Within rev-vdW-DF2, the reaction Mo(CH2CHCH2)Cp(CO)* → MoCp(CO)* + CH2CHCH2* on Mo(110) is found to have a Mo-C distance in the transition state (breaking bond) of 3.28 Å, a magnitude of the transition state's imaginary frequency (rigid slab) of 35 cm-1, a net Bader charge on the adsorbate in the transition state of -1.69 e and a zero-point correction to the forward barrier of -0.03 eV.